DFT results

## SnSi5Ge6 (space group P2), P_Ge (next to 3 Si and 1 Sn), on 1 of 12 sublattice sites
DFT (LDA) results
remark: doubtful: it includes the strain energy of another functional's geometry
ΔE_sub: 0.28 eV

## CuIn2S2Se2 (space group C2), As substituting for Se, 1 in 10
DFT-PBEsol results
ΔE_sub: 0.97 eV